Calculated properties

compound, space group, case, theory, remark, result
B2 CoAl, -, -, rSCAN, -, DOS near E_F (about ±0.2 eV) 0.409 states/eV per atom; ⟨v_F⟩ 3.756 10⁵ m/s
Mn2RuCo, "Pmmm, no. 47", on the lattice of Mn2FeCo, DFT (LDA), -, DOS near E_F (about ±0.2 eV) 1.861 states/eV per atom; ⟨v_F⟩ 2.431 10⁵ m/s; spin polarisation in the vicinity of the Fermi level 1.22 %; maximum local spin moment 1.005 μ_B
AuAlTe2, "P3m1, no. 156", -, WC, -, DOS near E_F (about ±0.2 eV) 0.269 states/eV per atom; ⟨v_F⟩ 3.322 10⁵ m/s
La2RuAlO6, Fm-3m, -, RPBE, -, DOS near E_F (about ±0.2 eV) 0.409 states/eV per atom; spin polarisation in the vicinity of the Fermi level -32.74 %; maximum local spin moment 0.446 μ_B
Ba2Fe2OS2F2, "I4/mmm, no. 139", -, DFT (PBE), -, DOS near E_F (about ±0.2 eV) 0.389 states/eV per atom; spin polarisation in the vicinity of the Fermi level -32.15 %; maximum local spin moment 3.307 μ_B
IrCoNiAl3, "P3m1, no. 156", -, DFT (r2SCAN), -, DOS near E_F (about ±0.2 eV) 0.271 states/eV per atom; spin polarisation in the vicinity of the Fermi level 53.73 %; maximum local spin moment 1.115 μ_B
Ir3Ni3GeSi2, "P-6, no. 174", -2.25% biaxial strain in the (0001) plane, DFT (r2SCAN), -, DOS near E_F (about ±0.2 eV) 0.522 states/eV per atom
CoCrGe2, "P2_1, no. 4", -3% uniaxial strain along [001], vdW-DF2, -, DOS near E_F (about ±0.2 eV) 0.723 states/eV per atom; spin polarisation in the vicinity of the Fermi level -5.70 %; maximum local spin moment 1.002 μ_B
LuRuB, "P-62m, no. 189", +2% biaxial strain in the (0001) plane, DFT (r2SCAN), doubtful, DOS near E_F (about ±0.2 eV) 0.753 states/eV per atom
SrCuP, "P6_3/mmc, no. 194", -, DFT (PBEsol), -, DOS near E_F (about ±0.2 eV) 0.121 states/eV per atom
LaZn, "Pm-3m, no. 221", -, DFT (LDA), -, DOS near E_F (about ±0.2 eV) 0.971 states/eV per atom; ⟨v_F⟩ 4.679 10⁵ m/s
GaP, P-6m2, -, DFT (PBEsol), -, DOS near E_F (about ±0.2 eV) 0.382 states/eV per atom; ⟨v_F⟩ 10.73 10⁵ m/s; E − E_WZ 438.8 meV/atom